Calculated properties

compound  theory  remark  work of separation [J/m2]
Σ5 (430)/(100)[001] asymmetric tilt grain boundary in diamond-cubic Ge  PBEsol  not checked against measurements  1.82